Q: What does r²SCAN+rVV10 give for Bi2GeS4 (Pnma)?
A: The avg. Bader vol. (Bi) is 22.4 Å3, the avg. Bader vol. (Ge) is 19.9 Å3 and the avg. Bader vol. (S) is 26.8 Å3.

Task: estimate the r2SCAN result for intermetallic VPt9Zn2 (P4/mmm).
Answer: avg. Bader vol. (V) 8.9 Å3, avg. Bader vol. (Pt) 16.5 Å3 and avg. Bader vol. (Zn) 9.8 Å3

Q: What does r2SCAN give for EuCdP2O7 (P-1)?
A: The avg. Bader vol. (Eu) is 18.1 Å3, the avg. Bader vol. (Cd) is 14.8 Å3, the avg. Bader vol. (P) is 2.8 Å3 and the avg. Bader vol. (O) is 14.7 Å3.

Task: estimate the r2SCAN result for LaY2Mg3Ir2Pt (Amm2).
Answer: avg. Bader vol. (La) 22.1 Å3, avg. Bader vol. (Y) 16.2 Å3, avg. Bader vol. (Mg) 7.0 Å3, avg. Bader vol. (Ir) 37.1 Å3 and avg. Bader vol. (Pt) 42.1 Å3